compound; space group; theory; average net Bader charge per Ca atom [e]; average net Bader charge per Mg atom [e]; average net Bader charge per Au atom [e]; average net Bader charge per Al atom [e]
Ca2Mg3Au2Al; Cm; DFT (r2SCAN); 1.35; 1.10; -3.16; 0.33